ordered Mg<sub>1.5</sub>Zn<sub>0.5</sub>Ga [Cmmm] by r²SCAN -> rigidity modulus 27.6 GPa, Young's modulus 71.1 GPa, Poisson's ratio 0.29, mass density 4.26 g/cm³, inverse volume compressibility 56.0 GPa, elastic anisotropy index Aᵁ 0.19
Ga<sub>3</sub>Pb<sub>3</sub>Ge<sub>2</sub>SbO<sub>14</sub> [P321] by r²SCAN -> rigidity modulus 40.6 GPa, Young's modulus 107 GPa, Poisson's ratio 0.32, mass density 6.90 g/cm³, inverse volume compressibility 97.5 GPa, elastic anisotropy index Aᵁ 0.19
Zn<sub>2</sub>AgSrGe [Imm2] by r²SCAN -> rigidity modulus 31.4 GPa, Young's modulus 80.9 GPa, Poisson's ratio 0.29, mass density 6.40 g/cm³, inverse volume compressibility 63.5 GPa, elastic anisotropy index Aᵁ 0.51
In<sub>3</sub>AuAgPdY<sub>3</sub> [P-6] by r²SCAN -> rigidity modulus 40.7 GPa, Young's modulus 106 GPa, Poisson's ratio 0.30, mass density 8.39 g/cm³, inverse volume compressibility 87.7 GPa, elastic anisotropy index Aᵁ 1.2
Al<sub>2</sub>RuZr<sub>6</sub> [P-62m] by r²SCAN -> rigidity modulus 52.7 GPa, Young's modulus 137 GPa, Poisson's ratio 0.29, mass density 6.28 g/cm³, inverse volume compressibility 111 GPa, elastic anisotropy index Aᵁ 0.01
MgLa<sub>3</sub>O [Cmmm] by r2SCAN+rVV10 -> rigidity modulus 27.8 GPa, Young's modulus 70.5 GPa, Poisson's ratio 0.27, mass density 5.63 g/cm³, inverse volume compressibility 50.4 GPa, elastic anisotropy index Aᵁ 0.22
MnCrVSi [F-43m] by r²SCAN -> rigidity modulus 120 GPa, Young's modulus 304 GPa, Poisson's ratio 0.26, mass density 6.57 g/cm³, inverse volume compressibility 215 GPa, elastic anisotropy index Aᵁ 0.50
Y12Ni6Ge [Im-3] by r²SCAN -> rigidity modulus 25.0 GPa, Young's modulus 65.8 GPa, Poisson's ratio 0.32, mass density 5.48 g/cm³, inverse volume compressibility 60.1 GPa, elastic anisotropy index Aᵁ 0.01